Computed values

Within r²SCAN, NiIrCuGa(110) in F-43m (terminated by NiIrCuGa over NiIrCuGa) is found to have a surface energy σ of 1.91 J m-2.

Tm on Hf's site in rutile HfO2 in P42/mnm was studied in r2SCAN with HSE06 band edges (remark: further charges may be stable; 4f levels left out), where its acceptor ionization energy (0/-) equals 0.57 eV and its (0/-) defect level below the bottom of the conduction band equals 5.06 eV.

Within r²SCAN, a neutral Ni vacancy in Ni2ZrSb in P63/mmc (Ni-rich) is found to have an energy of formation with atoms fixed at their unrelaxed positions of 0.78 eV and a ΔM_tot of 0.0 μB.

GdPdZn(0001) in P-62m (terminated by Pd2Zn3 over Gd3Pd) was studied in r²SCAN, where its E_vac − E_F equals 4.06 eV.

Within r²SCAN, the (111) surface of C15 CaPd2 in Fd-3m (ending in Pd over Ca and, on the other side, ending in Ca over 3 Pd) is found to have a mean surface excess energy per unit area of 1.27 J m-2 and a mean tensile surface stress averaged over in-plane directions of 2.1 N/m.

Nd replacing Sn in TiSnO3 in P21/m was studied in r2SCAN+rVV10 with HSE06 band edges (remark: further charges may be stable), where its emission bandwidth at 300 K for hole capture by a center of charge 0 equals 0.59 eV.

Within r²SCAN, LiRuIn2(110) in Fm-3m (terminated by LiRuIn2 over LiRuIn2) is found to have an isotropic part of the surface stress tensor (positive for tension) of 1.4 N/m.

Mg3Mo2Al18(110) in Fd-3m (terminated by Mg2MoAl3 (out of Mg2MoAl4) over 3 Al) was studied in r²SCAN, where its E_vac − E_F equals 3.95 eV.